DFT results

ordered Mg0.25Cd0.5Hg0.25Te (P-42m, #111), under an applied pressure of 4 GPa
functional: HSE06 hybrid DFT
(V − V_0)/V_0: -8.098 %

tetragonal HfO2, under an applied pressure of 2.5 GPa
functional: r2SCAN meta-GGA
(V − V_0)/V_0: -1.198 %